* Li4NiCu7Si4 (space group P-43m): derived from the RPA on formation and cohesion (on PBEsol's orbitals) E$_{form}$(RPA) normalised by the number of Li atoms -0.93 eV